Formula; Space group; System; Functional; Remark; Result
TiN(111) slab capped by a complete O plane in place of the next N plane, with one O–H bond per three capping O atoms; -; "surface O atom (bonded to 3 Ti, and to B of the adsorbate; level with the adsorbate-free surface's top heavy atom) beside intact adsorbed BF3, coverage 1.08 per nm²"; PBEsol ΔSCF on r²SCAN+rVV10 geometries; "its lab check passed, but had no case like this; an idealized termination"; O 1s binding energy (referenced to the Fermi level, calibrated to one measured line) 531.52 eV
the reaction cyclo[CH(O)CH2CH2CHCHCH2CH2CH]* + O* → cyclo[CCH2CH2CH(O)CHCH2CH2CH]* + OH* on Ru(0001); -; -; optB88-vdW//rev-vdW-DF2; the same calculation in rev-vdW-DF2 missed its lab check; activation barrier with respect to the separately adsorbed reactants 1.25 eV
scission of surface-bound Al(CH2CHCH2)I2 into surface-bound AlI2 and CH2CHCH2 on the Al/Rh termination of RhAl(110); -; -; harmonic transition-state theory on r²SCAN+rVV10//rev-vdW-DF2; the same calculation in rev-vdW-DF2 missed its lab check on barriers; "log10 of the forward rate constant in s⁻¹ at 200 °C -0.7; log10 of the forward rate constant in s⁻¹ at 300 °C 1.8; log10 of the forward rate constant in s⁻¹ at 400 °C 3.5; log10 of the reaction probability per gas-surface collision at 300 °C 0.0"
thermal ALD recipe for NiSi2 on silicon-terminated NiSi2(111) with NiCl2·TMEDA dosed before SiH2Cl2; -; doses: 10 Pa for 2 s then 100 Pa for 10 s, with 5 s purges, tmeda: tetramethylethylenediamine; a mean-field microkinetic model on r²SCAN+rVV10//rev-vdW-DF2 (worse than guessing on published processes); "this model missed its lab check; growth from the precursor alone may be false; the model has no sink for the precursor's carbon, so any that stays limits growth; some by-products' volatility is assumed; the precursor may be bound too weakly, as this method favours another spin; saturation is unsure, as dense layers rebuild the surface; self-limited growth, off the film's composition"; "net Ni deposition per ALD cycle at 300 °C 0.52 atoms/nm²; net Si deposition per ALD cycle at 300 °C 0.28 atoms/nm²"
β-Si3N4; -; point defect N(Si), net spin 1 μB at charge -4 and 0 μB at charge -5; HISS; "one charge is never the lowest (negative U); the same atoms are lower as another defect; an unsure charge correction; this method missed its lab check"; "(−4/−5) defect level above the top of the valence band 5.30 eV; (−4/−5) defect level below the bottom of the conduction band 1.33 eV"
Si at the Cu(111)/bilayer graphene coincidence interface; -; substituting on the most open Cu site, one solute atom per 0.66 nm², matched at 12:13 surface cells, rotated by 16.1°, graphene strained by -1.5% and -1.5%; r²SCAN+rVV10; "not checked against measurements; an idealized interface, with no sites tried inside the graphene"; energy change on moving the solute from a substitutional site in bulk Cu to the segregation site -0.40 eV
the gas-phase abstraction TaCl5 + H → TaCl4 + HCl; -; -; PW6B95-D3(BJ)//ωB97X-D3(BJ); "the same calculation in ωB97M-V missed its lab check on transition metals' reaction enthalpies; strong spin-orbit coupling is left out"; ΔrH(298 K) -74.6 kJ/mol
free pair of neutral iron and selenium atoms; -; lowest electronic state found, spin-unrestricted; scalar-relativistic r²SCAN; -; "number of spin-up minus spin-down electrons with the atoms 1.2 Å apart 4; number of spin-up minus spin-down electrons with the atoms 1.3 Å apart 4; number of spin-up minus spin-down electrons with the atoms 1.4 Å apart 4; number of spin-up minus spin-down electrons with the atoms 1.5 Å apart 4; number of spin-up minus spin-down electrons with the atoms 1.6 Å apart 4; number of spin-up minus spin-down electrons with the atoms 1.8 Å apart 4"
Ni; #225; solute element Ag at the (111)-oriented free surface, unreconstructed, with the A step (close-packed, with a square microfacet), on the vicinal (557) surface with terraces 12.0 Å wide, one Ag per 7.3 Å of step; DFT-PBEsol; not checked against measurements; "terrace-to-step segregation energy (lowest-energy site on each, positive for enrichment at steps) 0.36 eV; change in step energy per unit length on moving Ag from the terrace to the step -49 meV/Å; log10 enrichment factor of the preferred step site over the preferred terrace site from dilute-limit Boltzmann statistics at 25 °C 6.1; log10 enrichment factor of the preferred step site over the preferred terrace site from dilute-limit Boltzmann statistics at 200 °C 3.9; log10 enrichment factor of the preferred step site over the preferred terrace site from dilute-limit Boltzmann statistics at 400 °C 2.7"
InMe3 adsorbed on hydroxylated monoclinic ZrO2(-111), with 4.5 bridging OH per nm²; -; coverage 0.75 per nm², intact; r²SCAN+rVV10; a bond of the surface opens; "shortest bond length between an C atom of the adsorbate and an Zr atom of the surface 2.79 Å; shortest bond length between an H atom of the adsorbate and an Zr atom of the surface 2.35 Å; shortest bond length between an In atom of the adsorbate and an O atom of the surface 2.23 Å; largest change in indium-carbon bond length on adsorption 0.091 Å"
3C-SiC; #216; point defect Zn(C), charge +4, Zn relaxed off the site, like an interstitial beside a vacancy; DFT-r2SCAN; -; distance of the zinc atom from its nominal lattice position 1.29 Å
Ir; #225; hop of a single Co impurity into an adjacent Ir vacancy, 2.72 Å jump with fractional vector 0, 0.5, 0.5; RPBE + a wind-force scattering model; "the same calculation in r2SCAN missed its lab check; the saddle point is unconfirmed; its sign is often wrong in transition metals"; wind effective valence times resistivity, K, with the current parallel to the atomic jump (negative sign for a wind force along the electron flow) 47 μΩ cm
surface step CH2C(CH)CH2* + O* → CH2C(C)CH2* + OH* on the (111) face of molybdenum; -; -; rev-vdW-DF2; -; "length of the breaking C-H bond in the transition state 1.39 Å; H–O distance in the transition state, forming bond 1.25 Å; ν_imag of the transition state (magnitude, slab frozen) 1388 cm^-1; q_Bader(ads) at the TS -2.21 e; change in forward activation energy on including zero-point energy -0.14 eV"
amorphous In-Zn-O with In:Zn = 5:1; -; O atom (bonded to 4 In at 2.13 to 2.27 Å), defect-free, quenched sample 1; DFT-r2SCAN; "such values missed their lab check; a learned potential made the glass"; "C_Q(¹⁷O) 4.72 MHz; quadrupolar asymmetry parameter ηQ 0.35"
Rh thermal ALD on Rh(211) (precursor: Rh(C5H5)(C2H4)2, reactant: H2); -; doses: 10 Pa for 2 s then 100 Pa for 10 s, with 5 s purges; a mean-field microkinetic model on r²SCAN+rVV10//rev-vdW-DF2 (worse than guessing on published processes); "this model missed its lab check; every site acts as a step edge in the model; the precursor already loosens a ligand as it lands; the model has no sink for the precursor's carbon, so any that stays limits growth; the slab's lower magnetic state isn't used; no growth of Rh; that may be false, as this functional puts deposition too far uphill"; net Rh deposition per ALD cycle at 200 °C 0.00 atoms/nm²
SiO2 (amorphous, Si-CH3 coverage 4.1 nm⁻²); -; "C atom (in C11H20O2; bonded to 3 H and C; one of 6 alike) of reacted 2,2,6,6-tetramethyl-3,5-heptanedione (enol) (turned into C12H23O2 (with CH3 from the slab, on Si)), coverage 0.34 per nm²"; HSE06 ΔSCF on r²SCAN+rVV10 geometries; "its lab check passed, but had no case like this; one small patch, and a learned potential made the glass; other products may be lower"; carbon 1s ionisation energy referred to the adsorbate-free surface's vacuum level after calibration against a single measured line 289.30 eV
Li2AgSn; #216; -; PBEsol + Boltzmann transport; the same calculation in r2SCAN missed its lab check; "electron-phonon resistivity ρe-ph at T = 295 K 8.43 μΩ cm; electron-phonon resistivity ρe-ph at T = 373 K 10.9 μΩ cm; electron-phonon resistivity ρe-ph at T = 673 K 20.2 μΩ cm"
amorphous InGaZnO_x (In/Ga/Zn molar ratio 1/1/2); -; "O atom (bonded to 4 In; 2.95 Å from the defect) at an O vacancy holding one H (charge -1; as H on metal; the missing O was bonded to 2 In and 2 Zn; nearest metals In at 1.7 Å, Zn at 1.9 Å, Zn at 2.0 Å, Zn at 2.6 Å and Zn at 3.3 Å)"; HSE06 on r²SCAN geometries; "such values missed their lab check; a learned potential made the glass; it may ionize in a larger cell; metals trap two of the electrons, and in HSE06 such forms are almost never as stable as charge +1; includes a lasting rearrangement of the glass; the sign means little, as η is near 1"; C_Q(¹⁷O) -1.72 MHz
diamond cubic Si; Fd-3m; Sn on Si's site next to interstitial N, charge 0, spin 1/2, about Cs symmetry, nucleus: Sn with 4 Si at 2.55 to 2.64 Å, part of the defect, 3.22 Å from the atom with the most spin; PBEsol on HSE06 geometries; sensitive to the k-mesh; net spin within the atom's Voronoi cell 0.032 electrons
amorphous Al2O3 film surface with an areal OH density of 7.2/nm²; -; dicarbonyl(methylcyclopentadienyl)(nitrosyl)molybdenum adsorbed, 1.11 nm² cell; r²SCAN+rVV10; "one patch of a glass that a learned potential made; the slab has a lower form"; "shortest O–Al distance between the molecule and the surface (O in the molecule, Al in the surface) 2.09 Å; net Bader charge of the adsorbed molecule 0.00 e"
ordered In0.75Al0.25As; #215; point defect Cr(In), an ordered alloy; r²SCAN+rVV10; -; "QTAIM charge of the Cr atom with the defect in the +1 charge state 1.04 e; QTAIM charge of the Cr atom with the defect in the 0 charge state 1.04 e; QTAIM charge of the Cr atom with the defect in the -1 charge state 0.95 e"
gas-phase formation of Ta(SiH3)(CH3)2Cl2 and CH4 from Ta(CH3)3Cl2 and SiH4 by silylation; -; -; r²SCAN-D4//ωB97X-D3(BJ); not checked against measurements; enthalpy of the singlet transition state relative to the separated reactants at 298 K 111.9 kJ/mol
interstitial F at the (211) twin boundary in θ-CuAl2; -; 2.71 solute atoms per nm²; r²SCAN + Landauer transport; "this method missed its lab check on pure metals' clean boundaries; may include another fault beside the boundary; may not be converged"; "excess specific resistance relative to the clean boundary 0.090 fΩ m²; RA 1.00 fΩ m²; average probability of electron reflection 48.8 %; Landauer conductance per unit area 0.4867 ×10¹⁵ S/m²"
dissociation of adsorbed WCl into adsorbed W and Cl on Si-terminated tetragonal WSi2(112); -; -; optB88-vdW//rev-vdW-DF2; the same calculation in rev-vdW-DF2 missed its lab check; activation barrier relative to the adsorbed reactant 1.37 eV
zinc-blende GaP; -; interstitial lithium diffusion, path: the lowest for long-range travel, charge +1; DFT-r2SCAN; not checked against measurements; "diffusion barrier 0.65 eV; volume of migration, defined as +∂Em/∂p 2.1 Å³; dE_m/dε for in-plane biaxial strain, (001) plane (ε > 0 in tension) -13 meV/%; lowest (signed) strain coefficient of the migration energy among orientations, under uniaxial tension along [110] -17 meV/%; maximum strain derivative of the migration barrier over orientations, uniaxial stress along [110] (tensile strain positive) 4 meV/%"
an isolated pair of neutral Li and Au atoms; -; lowest electronic state found, spin-unrestricted; scalar-relativistic r²SCAN; -; "number of spin-up minus spin-down electrons with the atoms 0.9 Å apart 0.00; number of spin-up minus spin-down electrons with the atoms 1 Å apart 0.00; number of spin-up minus spin-down electrons with the atoms 1.1 Å apart 0.00; number of spin-up minus spin-down electrons with the atoms 1.2 Å apart 0.00; number of spin-up minus spin-down electrons with the atoms 1.3 Å apart 0.00; number of spin-up minus spin-down electrons with the atoms 1.4 Å apart 0.00"
the reaction Ta((CH3)3CN)(N(CH3)2)3* → Ta((CH3)3CN)(CH3NCH2)(N(CH3)2)2* + H* on Si-terminated TaSi2(10-12); -; -; rev-vdW-DF2; this method puts whole depositions too far uphill; reaction energy E_rxn, non-interacting separate adsorbates -0.18 eV
bare germanium (001) wafer surface, 2×1 reconstructed; -; "reaction Ga (second layer) + Ge (top layer) → Ga (top layer) + Ge (second layer) (direct exchange between the top two layers; the two bonded atoms swap places directly, with no adatom or vacancy to help), 2.56 nm² cell"; RPBE//r²SCAN+rVV10; not checked against measurements; "reaction energy -0.31 eV; reaction energy to the product, at the best site found -0.40 eV"
one Bi atom on free-standing monolayer GaSe with one Se vacancy in the upper face; -; -; r²SCAN+rVV10; "not checked against measurements; may not be converged"; "ΔE‡ for downward passage through the sheet, relative to the landing site on the upper face 3.93 eV; permeation barrier through the sheet from the lower side, relative to the adsorption site where the atom lands 1.30 eV"
bare Co(0001); -; "surface Co atom (bonded to 9 Co, and to As of the adsorbate; level with the adsorbate-free surface's top heavy atom; one of 2 alike) beside reacted AsH3 (split into As (on Co) and 3 × H (on Co)), coverage 1.19 per nm²"; PBEsol ΔSCF on r²SCAN+rVV10 geometries; "its lab check passed, but had no case like this; other products may be lower; about the mean of a spin-split line"; Co 2p3/2 binding energy shift relative to the substrate peak -0.09 eV
Ba-doped SrTiO3 perovskite (4 Ba replacing Sr per 8 f.u.); -; one quasi-random cell, (001) film at -1% biaxial strain, space group P42mc; r²SCAN+rVV10; "not checked against measurements; for one orientation of the dopants"; "Ba effective coordination number 11.9; max. Ba displacement from ideal site 0.08 Å; mean Ti–X distance (X = bonded atom) 1.950 Å; shortest bond distance involving titanium 1.853 Å; Ti effective coordination number 5.6; max. Ti displacement from ideal site 0.14 Å"
m-phase ZrO2 (P21/c) containing scandium at 12.5% and tantalum at 12.5% of all cations; -; stress-free, one quasi-random Zr24Sc4Ta4O64 cell; r²SCAN+rVV10; -; "effective coordination number of scandium 6.4; average length of bonds to Sc 2.144 Å; effective coordination number of zirconium 6.7; average length of bonds to Zr 2.137 Å; effective coordination number of tantalum 6.6; average length of bonds to Ta 2.042 Å"